{"formula": "B2 FeRh", "case": "(110) surface, 8.4-Å-thick slab", "xc": "PW91", "remark": "doubtful: it includes the strain energy of another functional's geometry", "surface energy per unit area [J/m²]": 1.86}
{"formula": "W₄MoN₅", "sg": "P6̄m2", "case": "neutral vacant N site (Va_N) (site 3 of 3), 40-site supercell, all Δμ = 0 relative to the elemental phases", "xc": "GGA-PBEsol", "defect formation enthalpy ΔH_f [eV]": -0.05}
{"formula": "tetragonal TlSe", "sg": "I4/mcm", "case": "(101) surface, 10.8 Å film", "xc": "GGA-PBE", "surface energy per unit area [J/m²]": 0.26}
{"formula": "YNi2B2C", "sg": "I4/mmm", "xc": "DFT-LDA", "mean atomic volume [Å³/atom]": 10.2}
{"formula": "Sb₄Se₃Te₃", "sg": "Pm", "case": "two-dimensional (2D) nanosheet, 2-layer stack", "xc": "HSE", "remark": "doubtful", "EA [eV]": 4.81}
{"formula": "LiNiOS", "sg": "P3m1", "xc": "BLYP", "mean atomic volume [Å³/atom]": 12.4}
{"formula": "RuCoNi", "sg": "P3m1", "case": "(112̄0) surface, 3.8-Å-thick slab", "xc": "GGA-PBEsol", "surface energy per unit area [J/m²]": 2.83}
{"formula": "In₂GaAl₃N₆", "sg": "P31m", "xc": "GGA-PBE", "unit-cell parameter a [Å]": 5.688, "c-axis length [Å]": 5.356, "mass density [g cm⁻³]": 5.137, "nearest-neighbor distance averaged over all atoms [Å]": 1.953, "mean Al–neighbor distance (4 nearest neighbors) [Å]": 1.956}